DFT results

r2SCAN+rVV10 run on amorphous Al2O3 with 7.2 OH per nm², reaction C4H11Si* + H* → C4H10 + H2Si* at a full inhibitor layer of butylsilane (bound by SiH3(nBu) + H* → SiC4H11* + H2; 2.7 per nm²), 1.11 nm² cell (remark: this method missed its lab check on layers' densities and losses; one patch of a glass that a learned potential made; the slab has a lower form) finished: activation energy (E_act) = 1.78 eV, reaction energy before product desorption = -0.52 eV, reaction energy to the separated products = 0.09 eV, E_des of the gaseous product = 0.61 eV
PBEsol run on HfOs₂ (space group P6₃/mmc), r²SCAN geometry finished: ballistic conductance per unit area across the (0001) plane = 0.568 ×10¹⁵ S/m², ballistic conductance per unit area across the (101̄0) plane = 0.385 ×10¹⁵ S/m², ballistic conductance per unit area across the (112̄0) plane = 0.390 ×10¹⁵ S/m², ballistic conductance per unit area across the (101̄1) plane = 0.445 ×10¹⁵ S/m²
DD-PBE0 on HSE06 geometries run on diamond cubic Si, substitutional In neighboring a vacancy, charge -1, spin 1, about D3d symmetry, nucleus: Si with 4 Si at 2.36 to 2.38 Å, 3.94 Å from the atom with the most spin, mean of 6 alike finished: net unpaired spin inside the atomic Voronoi polyhedron = 0.013 electrons
PBE0-D3(BJ)//ωB97X-D3(BJ) run on the gas-phase ligand exchange Rh(CH2CHCH2)3 + SiH2I2 → Rh(CH2CHCH2)2I + SiH2ICH2CHCH2 (remark: not checked against measurements) finished: enthalpy barrier at 298 K with respect to the free reactants on the singlet potential energy surface = 16.1 kJ mol⁻¹